Computed values

Crystal & Case & Theory & Remark & Adsorption-induced vacuum level shift ΔE_vac (relative to the surface without adsorbate) [eV] \\
\hline
bare Si(100), with buckled dimers (p(2×2)) & intact adsorbed COS, coverage 0.85 per nm² & r²SCAN on r²SCAN+rVV10 geometries & partly dissociated, with a bond stretched by over 18% & 0.48 \\
OH-terminated amorphous InGaZnO₄ (6.9 OH nm⁻²) & reacted AlEt3 (split into C4H10Al (on O) and C2H5 (on Ga)), coverage 0.86 per nm² & r²SCAN on r²SCAN+rVV10 geometries & one small patch, and a learned potential made the glass; the surface is metastable, as it has a lower form; other products may be lower & -0.22 \\
β-Si₃N₄(0001) (6.0 NH₂/nm², 6.0 NH/nm²) & intact adsorbed BF3, coverage 0.67 per nm² & r²SCAN on r²SCAN+rVV10 geometries & - & 1.06 \\
clean α-Al₂O₃(0001) & reacted SiI4 (split into I3Si (on Al and O) and I (on Al)), coverage 0.73 per nm² & r²SCAN on r²SCAN+rVV10 geometries & other products may be lower & 0.18 \\
silanol-terminated SiO₂ (α-cristobalite, (101) face) with 4.9 single ≡Si–OH sites per nm² & intact adsorbed BH3, coverage 0.61 per nm² & r²SCAN on r²SCAN+rVV10 geometries & - & 0.32 \\
Si₀.₅Ge₀.₅(100)-(2×1) slab whose dimer atoms each carry one H & reacted Cl2 (split into Cl (on Ge) and Cl (on Si)), coverage 0.82 per nm² & r²SCAN on r²SCAN+rVV10 geometries & one random arrangement of the alloy; other products may be lower & 0.45 \\
amorphous HfO2 with 6.7 OH per nm² & reacted Zr(NMe2)4 (turned into C8H25N4Zr (with H from the slab, on Hf and O)), coverage 0.84 per nm² & r²SCAN on r²SCAN+rVV10 geometries & one small patch, and a learned potential made the glass; other products may be lower & -0.56 \\
hydroxylated m-ZrO₂(1̄11) slab with 4.5 bridge-bonded OH per nm² of surface & reacted acetylacetone (enol) (split into C5H7O2 (on Zr) and H (on O)), coverage 0.75 per nm² & r²SCAN on r²SCAN+rVV10 geometries & other products may be lower & -0.55 \\